Calculations on a surface W atom (bonded to 10 W, and to 2 C of the adsorbate; 0.1 Å above the adsorbate-free surface's top heavy atom) beside intact adsorbed Mo(C6H6)2 on pristine tungsten (110) substrate (coverage = 0.88/nm2) with RPBE ΔSCF on r²SCAN+rVV10 geometries (remark: its lab check passed, but had no case like this; partly dissociated, with a bond stretched by over 18%) yield a core-level W 4f7/2 binding energy (from the Fermi level, calibrated to one measured line) of 31.13 eV and a core-level W 4f7/2 binding-energy shift (relative to the substrate's own line) of -0.26 eV.